| Formula | Space group | Functional | Hull distance [meV atom⁻¹] | Cohesion energy [eV atom⁻¹] | Calculated density [g/cm3] | Spin-orbit-corrected formation energy per atom [eV atom⁻¹] | experimental value |
|---|---|---|---|---|---|---|---|
| Na2WTe4O12 | C2/c, no. 15 | r²SCAN | 0.0 | 4.35 | 5.67 | -1.530 | density 5.66 g/cm³ (X-ray density, X-ray diffraction) |